Calculated properties

crystal & system & functional & result \\
\hline
Al(iPr)3 adsorbed on bare Cu(111) & 0.67 intact molecules per nm² & r2SCAN+rVV10 & shortest Al(adsorbate)-Cu(surface) bond length 2.56 Å; shortest C(adsorbate)-Cu(surface) bond length 2.16 Å; largest Al-C bond length change, adsorbed minus free molecule 0.318 Å; largest C-H bond length change, adsorbed minus free molecule 0.021 Å; largest-magnitude change in C-C bond length on adsorption (signed) -0.012 Å \\
Al(Me-amd)I2 adsorbed on Al-terminated θ-CuAl2(001) & Me-amd: N,N'-dimethylacetamidinate & rev-vdW-DF2 & shortest adsorbate-to-substrate Al–Cu bond distance 2.61 Å; shortest Al-Al bond length at the adsorbate/surface interface 2.82 Å; shortest adsorbate-to-substrate N–Al bond distance 1.93 Å; shortest adsorbate-to-substrate C–Al bond distance 2.14 Å; shortest adsorbate-to-substrate I–Al bond distance 2.85 Å; longest aluminum-nitrogen bond length in the adsorbate 2.00 Å \\